First-principles data

1. Pd-Au-Sn compound Pd3AuSn [C2/c, #15], (0 0 1) slab, 6.9 Å thick film: DFT-HSE06 density of states within about 0.2 eV of the Fermi level 0.357 states/eV per atom
2. Sc-W compound ScW [P4/nmm, #129], (0 0 1) slab, 15.0 Å thick film: r2SCAN+SOC density of states within about 0.2 eV of the Fermi level 0.752 states/eV per atom
3. Mn-Ni compound MnNi3 [I4/mmm, #139], (1 0 0) slab, 3.5 Å thick film: PBEsol+SOC (remark: not the ground state) density of states within about 0.2 eV of the Fermi level 1.248 states/eV per atom, largest spin moment on one atom 3.863 μB, largest orbital moment on one atom, in size 0.056 μB
4. AuCu3-type YTl3 [Pm-3m], (111) surface, 8.1 Å film: sX-LDA (remark: doubtful) density of states within about 0.2 eV of the Fermi level 0.624 states/eV per atom